Q: What does PBEsol give for a neutral La vacancy in LaRh2NiGa4 (R-3m) (32-atom cell)?
A: The mean density of states in a window of roughly ±0.4 eV centred on EF is 0.473 states/eV per atom.